DFT results

Formula; Symmetry; System; Method; Remark; Result
Ni4N; P-43m; -; PBE; doubtful; volume per atom 10.8 Å3/atom
BaCo₂Bi₂O; P4/mmm; ε_biax = -1.5% in the (001) plane; PBEsol; -; "average DOS within approximately ±0.2 eV of the Fermi level 1.078 states/eV per atom; DOS spin polarization near E_F -30.76 %; largest atomic spin magnetic moment 1.306 μ_B"
TiTaNbCo₉; P4mm; ε_biax = +1.6% in the (100) plane; PBE; -; volume per atom 12.0 Å3/atom
Ca₂BiVO₆; I4/m; -; LDA; -; calculated energy gap 0.68 eV